With HSE06+SOC, we obtain for electron carriers in Dion–Jacobson layered perovskite CsLaNb$_{2}$O$_{7}$ a Seebeck coefficient S at T = 900 K and doping concentration 1e+18 cm⁻³ of -621 μV K⁻¹, a Seebeck coefficient S at T = 900 K and doping concentration 1e+19 cm⁻³ of -423 μV K⁻¹, a Seebeck coefficient S at T = 900 K and doping concentration 1e+20 cm⁻³ of -228 μV K⁻¹ and a Seebeck coefficient S at T = 900 K and doping concentration 1e+21 cm⁻³ of -59 μV K⁻¹.
Calculations on holes in vacancy-ordered double perovskite Cs$_{2}$TeI$_{6}$ with r²SCAN+SOC (remark: The undoped crystal's own electrons and holes change the coefficient by 10 μV/K or more up to 10¹⁸ per cm³ at 900 K, and the second set's often at heavier doping and lower temperature too. Those values hang on the gap, and on giving electrons and holes the same relaxation time. r2SCAN usually makes a gap too narrow. HSE06 gives these bands a gap of 1.58 eV) yield a Seebeck coefficient S at T = 900 K and doping concentration 1e+18 cm⁻³ of 650 μV K⁻¹, a Seebeck coefficient S at T = 900 K and doping concentration 1e+19 cm⁻³ of 560 μV K⁻¹, a Seebeck coefficient S at T = 900 K and doping concentration 1e+20 cm⁻³ of 363 μV K⁻¹ and a Seebeck coefficient S at T = 900 K and doping concentration 1e+21 cm⁻³ of 164 μV K⁻¹.
Calculations on electron carriers in monoclinic ordered K$_{0.5}$Na$_{0.5}$MgSi$_{2}$O$_{5}$F (space group C2/m) with HSE06+SOC yield a Seebeck coefficient S at T = 900 K and doping concentration 1e+18 cm⁻³ of -546 μV K⁻¹, a Seebeck coefficient S at T = 900 K and doping concentration 1e+19 cm⁻³ of -349 μV K⁻¹ and a Seebeck coefficient S at T = 900 K and doping concentration 1e+20 cm⁻³ of -164 μV K⁻¹.
With r²SCAN+SOC, we obtain for holes in α-TiNBr (space group Pmmn) (remark: The undoped crystal's own electrons and holes change the coefficient by 10 μV/K or more up to 10¹⁸ per cm³ at 900 K, and the second set's often at heavier doping and lower temperature too. Those values hang on the gap, and on giving electrons and holes the same relaxation time. r2SCAN usually makes a gap too narrow. HSE06 gives these bands a gap of 1.61 eV) a Seebeck coefficient S at T = 900 K and doping concentration 1e+18 cm⁻³ of 461 μV K⁻¹, a Seebeck coefficient S at T = 900 K and doping concentration 1e+19 cm⁻³ of 387 μV K⁻¹, a Seebeck coefficient S at T = 900 K and doping concentration 1e+20 cm⁻³ of 198 μV K⁻¹ and a Seebeck coefficient S at T = 900 K and doping concentration 1e+21 cm⁻³ of 75 μV K⁻¹.